{"compound": "BaSrPt2Ga3", "space_group": "Cm, monoclinic", "method": "HSEsol", "mean density of states in a window of roughly ±0.2 eV centred on E_F [states/eV per atom]": 0.359}
{"compound": "W4Ir3RhCo2", "space_group": "C2, monoclinic", "method": "PBEsol", "ΔE_f [eV atom⁻¹]": -0.1}